Simulation summary

1. monoclinic Hg2As3I (C2/c, monoclinic): PBEsol conduction-band effective mass 0.13 m_0
2. Sn2S3Se (Cm), sheet, 2 layers: r²SCAN+D3(BJ) (remark: doubtful) conduction-band effective mass 0.38 m_0
3. monoclinic Ga3Al3AsP5 (Cm, monoclinic): PBE+D3(BJ) (remark: doubtful) conduction-band effective mass 0.36 m_0
4. InGaS2 (P-3m1): PBE+D3 conduction-band effective mass 0.18 m_0
5. triclinic Al5In3Ga4As12 (P1, triclinic): PBE+D4 conduction-band effective mass 0.04 m_0
6. As2Se3 (C2/m), sheet, 1 layer: LDA conduction-band effective mass 0.12 m_0
7. trigonal K10Au2As3P (P3m1, trigonal): PBEsol conduction-band effective mass 0.24 m_0
8. rhombohedral KLiBi2O6 (R32, rhombohedral): r2SCAN conduction-band effective mass 0.97 m_0
9. tetragonal Sc3GaAlN5 (I4mm, tetragonal): r2SCAN conduction-band effective mass 0.28 m_0
10. orthorhombic Al5P4As (Imm2, orthorhombic): PBEsol (remark: doubtful) conduction-band effective mass 0.31 m_0
11. rhombohedral ScLaBiAlO6 (R3, rhombohedral): r2SCAN conduction-band effective mass 0.48 m_0
12. Sb4S3Te3 (Cm): rev-vdW-DF2 (remark: doubtful: the gap is so narrow that the bands may be inverted) conduction-band effective mass 0.20 m_0
13. monoclinic WMoS2Se2 (Cm, monoclinic), atomically thin sheet, number of layers: 1: r²SCAN+D3(BJ) conduction-band effective mass 0.42 m_0
14. 3R-MoS2, atomically thin sheet, 4 layers thick: non-SCC DFTB+LJ (tight binding) conduction-band effective mass 0.60 m_0
15. rhombohedral In2TeSe (R3m, rhombohedral), atomically thin sheet, 3 layers thick: PBE+D4 conduction-band effective mass 0.13 m_0
16. In2AlGaS2Se2 (Pm): r²SCAN+D4 conduction-band effective mass 0.19 m_0
17. cubic CsRbScInF6 (F-43m, cubic): PBE conduction-band effective mass 1.00 m_0
18. monoclinic Sc3In3AlGaN8 (Cm, monoclinic): PBE conduction-band effective mass 0.38 m_0
19. trigonal Cd3Mg3S4Se2 (P3m1, trigonal): PBE conduction-band effective mass 0.18 m_0
20. monoclinic ScSbTe3 (P2/m, monoclinic), atomically thin sheet, 2 layers thick: PBE+D3(BJ) conduction-band effective mass 0.27 m_0
21. monoclinic Na3InCo2O6 (C2/m, monoclinic): LDA conduction-band effective mass 1.86 m_0
22. rhombohedral Mg2Zn3S3Se2 (R3m, rhombohedral): PW91 conduction-band effective mass 0.18 m_0
23. monoclinic Hf2ZrSnO8 (Pm, monoclinic): LAK conduction-band effective mass 0.49 m_0
24. rhombohedral MnBi2Te4 (R-3m, rhombohedral), atomically thin sheet, 2 layers thick: LDA conduction-band effective mass 0.73 m_0
25. rhombohedral BiSbSe2Te (R3m, rhombohedral), atomically thin sheet, 2 layers thick: r²SCAN+D3(BJ) conduction-band effective mass 0.11 m_0
26. monoclinic YInSc8Ga2N12 (C2/m, monoclinic): PBEsol conduction-band effective mass 0.25 m_0
27. monoclinic YAlGaN3 (Cc, monoclinic): PBEsol conduction-band effective mass 0.63 m_0
28. β-GaSe (P6_3/mmc, hexagonal): PBE+D3(BJ) conduction-band effective mass 0.11 m_0 [experimental value: electron mass = 0.5 m_e (hexagonal, in the basal plane)]
29. rhombohedral PbSi2N4 (R3m, rhombohedral): GFN1-xTB (tight binding) conduction-band effective mass 0.29 m_0
30. ZnSiN2 (P3m1): PBEsol conduction-band effective mass 0.23 m_0
31. rhombohedral GeSb2Se4 (R3m, rhombohedral): LDA (remark: doubtful: the gap is so narrow that the bands may be inverted) conduction-band effective mass 0.14 m_0
32. 1T-SnS2, atomically thin sheet, 2 layers thick: optB86b-vdW conduction-band effective mass 0.39 m_0